DFT results

crystal; case; method; remark; interlayer shear mode of rigid layers [cm-1]; interlayer breathing mode of rigid layers [cm-1]
a bilayer of α-In2Se3-type Al2Te3 (fourfold side down) on α-In2Se3-type Al2Te3 (fourfold side up) in AcBbA CbBaC stacking; sites lettered from the bottom, anions in capitals; optB86b-vdW; not checked against measurements; 12.5; 20.5